Within hybrid DFT (HSE06), CoK5O2Te [P4/mmm, No. 123] is found to have a calculated minimum direct band gap of 2.23 eV and a bandgap calculated with spin–orbit coupling (SOC) of 2.20 eV. Within hybrid DFT (HSE06), CeTh3S8 [I4/mmm] is found to have a calculated VBM–CBM gap of 1.77 eV. YbBaPBr [R3m, No. 160] was studied in r²SCAN+rVV10, where its plasma frequency ωp equals 1.19 eV, its root-mean-square Fermi velocity equals 1.46 ×10⁵ m/s, its ρ·λ equals 98.2 ×10⁻¹⁶ Ω m², its lowest plasma frequency ωp equals 1.14 eV, its largest principal value of ωp equals 1.22 eV and its ρ0λ along the best axis equals 89.1 ×10⁻¹⁶ Ω m². Within DFT (r2SCAN), Ga4Zn7Y3 [C2/m, No. 12] is found to have an interband contribution to ε2 at 0.5 eV of 51, an interband contribution to ε2 at 0.75 eV of 42, an interband contribution to ε2 at 1 eV of 40, an interband contribution to ε2 at 1.25 eV of 46, an interband contribution to ε2 at 1.5 eV of 36 and an interband contribution to ε2 at 2 eV of 25.